First-principles data

crystal	space group	case	theory	energy relative to the unstrained cell [meV/atom]	uniaxial stress, positive in tension [GPa]
Zn2Mg2SeTe3	R3m	+2% uniaxial strain along [11-20]	r²SCAN	1.947	1.053